Computed values

Calculations on Hf2ZrZn3Al6 [C2/m] with HSE03+SOC yield a calculated Eg of 0.0 eV.